| compound | space group | case | functional | remark | result |
|---|---|---|---|---|---|
| HfSnS4 | P3m1 | - | PBEsol on HSE06 bands+SOC | doubtful | hole mobility at 300 K (along c) 12.21 cm²/(V s); hole mobility at 300 K (normal to the strained plane) 12.21 cm²/(V s) |
| trigonal CaAlSnH | P3m1 | - | PBEsol on HSE06 bands+SOC | doubtful | hole mobility at 300 K (along c) 204.3 cm²/(V s) |
| r-BS | R-3m | - | PBEsol on HSE06 bands+SOC | doubtful | hole mobility at 300 K (along c) 321.6 cm²/(V s) |
| tetragonal TiSiC2 | P-4m2 | - | PBEsol on HSE06 bands+SOC | doubtful | hole mobility at 300 K (along c) 348.8 cm²/(V s) |
| hexagonal SiGe | P-6m2 | at 3 GPa | PBEsol on HSE06 bands+SOC | - | hole mobility at 300 K (along c) 2465 cm²/(V s) |
| tetragonal SnSiGe2 | P-4m2 | at 1 GPa | PBEsol on HSE06 bands+SOC | doubtful | hole mobility at 300 K (along c) 2984 cm²/(V s) |
| YSc2InN4 | I4/mmm | - | PBEsol on HSE06 bands+SOC | - | hole mobility at 300 K (along c) 1.963 cm²/(V s); hole mobility at 300 K (along the stress) 138.4 cm²/(V s); hole mobility at 300 K (across the stress, on average) 70.19 cm²/(V s) |
| Al2PAs | P-4m2 | at 2 GPa | PBEsol on HSE06 bands+SOC | doubtful | hole mobility at 300 K (along c) 155.4 cm²/(V s) |